Within DFT-LDA, BaMgGa2Al intermetallic in No. 119 is found to have a N(E) within ~0.2 eV of EF of 0.364 states/eV per atom.
Within GGA-PBEsol, Ir5Ni intermetallic in No. 123 (remark: without LO-TO splitting) is found to have a highest optical phonon frequency at Γ of 254 1/cm.
Rb2Cu2HfS4 (rubidium copper hafnium sulfide) in No. 21 (ε = +3% along [001], all other strain components zero) was studied in GGA-PBEsol, where its strain energy Es equals 5.060 meV/atom and its uniaxial stress σ (positive in tension) equals 2.240 GPa.
BaSrTe2 (barium strontium telluride) in No. 123 (-1% [001] uniaxial strain) was studied in DFT-LDA, where its calculated E_gap equals 1.51 eV.